First-principles data

At the optB88-vdW//rev-vdW-DF2 level, the reaction CH3C(O)O* + O* → CH2C(O)O* + OH* on Ir(100) (remark: not checked against measurements) shows a ΔE_rxn (species adsorbed separately) of -0.02 eV.
According to HSE06, the F–Mg complex (F_O–Mg_Ti) in anatase TiO2 [No. 141] (charge 0, spin 1/2, about C2v symmetry, nucleus: O with 2 Ti at 2.07 Å and 1 Mg at 2.17 Å, with the most spin) (remark: this charge is never the stable one) has a smallest-magnitude principal value of the ¹⁷O hyperfine tensor of 80.9 MHz, an intermediate-magnitude principal value of the ¹⁷O hyperfine tensor of 82.9 MHz, a ¹⁷O HFC principal value Aii (greatest in magnitude) of -310 MHz and a core-polarisation term of the isotropic ¹⁷O HFCC of 112 MHz.
At the r2SCAN level, the B–Ga complex (B_Ga–Ga_i) in wurtzite GaN [No. 186] (charge 0, Cs symmetry, local vibrational mode: the 3rd highest of 4, in a phonon gap) shows a squared amplitude of the normalised mass-weighted eigenvector on one N atom at a distance of 1.32 Å from the defect B of 0.41, a kinetic energy distribution (KED) fraction for the B atom in the defect of 0.27, a mode KE fraction on one Ga (1.99 Å from defect B) of 0.08, a mode KE fraction on one Ga (2.01 Å from defect B) of 0.06, a mode KE fraction on one nearby Ga of 0.06 and an inclination to the c axis of the motion of the boron atom in the defect of 53 deg.
According to HSE06 at r2SCAN's lattice, the Mg–N complex (Mg_Ga–N_O) in beta-Ga2O3 (charge +3, at a 6-fold site of Ga and a 3-fold site of O, C1 symmetry, local vibrational mode: the 2nd highest of 2, an asymmetric O-N-O stretch) (remark: its lab check passed, but had no case like this) has a harmonic wavenumber ν̃ of 1067 cm^-1.
According to RPBE ΔSCF on r2SCAN+rVV10 geometries, a surface Ta atom (bonded to 5 N, and to Cl of the adsorbate; 0.5 Å below the adsorbate-free surface's top heavy atom; one of 3 alike) beside reacted PCl3 (split into P (on N and Ta) and 3 × Cl (on Ta)) on structurally distorted (100)-oriented cubic TaN with a bare surface (coverage 0.65 per nm²) (remark: its lab check passed, but had no case like this; the thin slab distorts; the surface is metastable, as it has a lower form; the slab is probably too thin, so it may be 0.4 eV off; its calibration, in a metal, may not carry over; other products may be lower) has an EB(Ta 4f7/2) (EF = 0, calibrated to one experimental line) of 23.97 eV.
According to HSE06, near-interface O vacancy in Al2O3/Ge(001) (6.0 Å into the amorphous Al2O3 from interface 1, the upper (001) face of Ge against Al2O3, at a site bonded to 3 Al) (remark: one site in one model; one charge is only metastable; includes a wider rearrangement of the stack; not converged with the cell's size; a lower structure may be missing; this method missed its lab check; includes rebonding) has a mass-weighted displacement ΔQ between charge states +2 and 0 of 21.5 amu^½ Å.
At the G₀W₀@r2SCAN + r2SCAN relaxation energies level, the Pd interstitial (Pd_i) in A-La2O3 (remark: a lower state may be missing; less sure for a partly filled d or f shell; r2SCAN misplaces the host's 4f levels; the host's gap may be too narrow; not converged with the cell's size; not checked against measurements) shows a (0/2-) thermodynamic transition level above the valence band edge of 4.27 eV.
According to PBE0-D3(BJ)//ωB97X-D3(BJ), the gas-phase dissociation SeMe(NiPr2) → SeMe + NiPr2 (remark: not checked against measurements) has a BDE at 0 K of 1.90 eV.
At the r2SCAN level, Au on the Al site (Au_Al) in wurtzite AlN [No. 186] (net spin 1 μB at charge -1 and 0 μB at charge -2) (remark: such values missed their lab check) shows an energy released on relaxing charge state -1 from the equilibrium geometry of charge state -2 to its own of 0.60 eV, a Huang-Rhys parameter for charge state -1, from the relaxed geometry of charge state -2 of 21, a ħω_eff, charge state q = -1, along the -1/-2 configuration coordinate of 21 meV, an energy released on relaxing charge state -2 from the equilibrium geometry of charge state -1 to its own of 0.69 eV, a Huang-Rhys parameter for charge state -2, from the relaxed geometry of charge state -1 of 27 and a ħω_eff, charge state q = -2, along the -1/-2 configuration coordinate of 19 meV.
According to r2SCAN+rVV10, the band of the C-H stretch of CH bonded to two C and Hf (8 modes per cell) at the reacting site after the step O-H* + Hf(MeCp)2Me(OMe) → O-Hf(MeCp)2Me* + MeOH on (101)-oriented alpha-cristobalite SiO2 with 4.9 Q3 Si-OH surface sites per nm² (1.6 nm² cell) (remark: not checked against measurements; the product may have lower forms) has an infrared band strength per cell for out-of-plane polarisation of 6.8 km/mol.
At the r2SCAN ΔSCF on r2SCAN+rVV10 geometries level, a surface Zr atom (bonded to 6 O, and to Cl of the adsorbate; 1.3 Å below the adsorbate-free surface's top heavy atom) beside the adsorbed product of the step O-H* + AlMe2Cl → O-AlMeCl* + CH4 on hydroxylated monoclinic ZrO2(-111), with 4.5 bridging OH per nm² (coverage 0.75 per nm²) (remark: its lab check passed, but had no case like this; its calibration, in a metal, may not carry over; the product may have lower forms; less sure for a transition metal in a compound) shows a Zr 3d5/2 core-level binding energy (CLBE, from the surface's pre-adsorption vacuum level, aligned to one measured peak) of 186.52 eV.
At the r2SCAN-D4//ωB97X-D3(BJ) level, the gas-phase silylation Mo((CH3)3CN)2Cl2 + Si2H6 → Mo((CH3)3CN)2(SiH3)Cl + SiH3Cl (remark: not checked against measurements) shows an enthalpy of activation at 298 K (singlet pathway, from separated reactants) of 123.3 kJ/mol.
According to r2SCAN+rVV10, the band of the antisymmetric Al-C stretch of CH3 bonded to Al (the lower in wavenumber of 2 such; 2 modes per cell) at the reacting site after the step O-SiMe3* + Al2Me6 → O-Al2Me5* + SiMe4 (earlier: SiMe3(NMe2) binds at O-H and loses NMe2 as HNMe2) on hydroxylated α-Al2O3(0001), with 15.3 bridging OH per nm² (1.4 nm² cell) (remark: such values missed their lab check in r2SCAN+rVV10; the product may have lower forms; less sure, as it couples to atoms that were held) has a lowest harmonic normal-mode frequency within the band of 569 cm^-1, an ω_harm (highest mode of the band) of 596 cm^-1, a harmonic wavenumber for polarization perpendicular to the surface of 572 cm^-1 and a harmonic IR band position for light polarized parallel to the surface of 594 cm^-1.
According to RPBE, Mg transport along the Σ9 (221) symmetric [1-10]-tilt grain boundary in face-centered cubic Al (remark: the same calculation in r2SCAN missed its lab check) has a migration energy of the substitutional magnesium–aluminum vacancy complex along [11-4] of 0.82 eV, an activation energy for migration of the Mg interstitial or interstitialcy along [1-10] of 0.44 eV and an activation energy for migration of the Mg interstitial or interstitialcy along [11-4] of 0.79 eV.
According to rev-vdW-DF2, the sulfur atom adsorbed on the Ni/Si termination of NiSi(010) (axes b < a < c, 1.7 S atoms/nm², most stable site) has a signed vertical distance of S above the clean slab's top atoms of 1.41 Å, a distance between S and the closest Si atom of 2.24 Å, a distance between S and the closest Ni atom of 2.37 Å and a q_Bader(S) of -1.02 e.
According to HISS, an O vacancy with added NH near the interface of amorphous SiO2 on amorphous InGaZnO4 (model 2) (0.5 Å into the amorphous InGaZnO4 from interface 1) (remark: one site in one model; shallow levels aren't counted; the passivant doesn't stay bonded at the defect; includes a wider rearrangement of the stack; a more oxidized form may be more stable; a charge that is stable in HSE06 wasn't tried in r2SCAN) has a stable defect charge at EF − EV = 0, with EV that of a-InGaZnO4 of 6 e.